DFT results

Zn2SeTe (P3m1), +0.75% biaxial strain in the (11-20) plane | GGA-PBE | V/N 27 A^3/atom
NbIr3 intermetallic (Pm-3m, cubic) | GGA-PBE | formation energy from the elements -0.6 eV/atom
InY3Al2N6 (P3m1) | GGA-PBE | calculated minimum direct band gap 1.188 eV
GaAl3AsSb3 (Cm), on the lattice of GaAl3PSb3 | GGA-PBE | calculated bandgap 0.5 eV